DFT results

[r²SCAN] orthorhombic Ta2WGe2Si4 (C222): electronic DOS in a window of about ±0.2 eV centered on the Fermi energy = 0.203 states/eV per atom
[GGA-PBEsol] orthorhombic Ca-La-In compound CaLaIn4 (Imm2): lowest Γ-point phonon frequency excluding acoustic modes (imaginary reported as negative) = 35.79 cm^-1
[GGA-PBEsol] rhombohedral YScAsTe (R3m): electron-phonon resistivity at 300 K = 34 micro-ohm cm
[GFN1-xTB (tight binding)] GeSi11 (Pmm2): harmonic average of the effective mass of holes over crystal directions = 0.287 m₀, G_VRH = 45.60 GPa, VRH Young's modulus = 115.6 GPa, νH = 0.268, empirical Vickers hardness estimate = 6.885 GPa
[PET-OMAD-S (machine-learned potential)] MnP-type NiGe, -1% [001] uniaxial strain (remark: without LO-TO splitting): ω_max(Γ) = 279 cm^-1
[HISS] YAlSbAsO8 (I-4m2): computed minimum direct band gap = 4.535 eV
[PET-OMAD-S (machine-learned potential)] rhombohedral zirconium indium nitride Zr2InN (R-3m): C44 = 60.49 GPa, νH = 0.281, aggregate compressional wave velocity VP = 5.306 km s⁻¹, vt (polycrystal) = 2.928 km s⁻¹, Debye characteristic temperature from elastic data = 377.3 K
[r²SCAN] rhombohedral GaAlB3N5 (R3m), +1.5% equibiaxial strain in (0001): strain energy = 6.828 meV atom⁻¹, avg. in-plane stress (+ = tension) = 9.020 GPa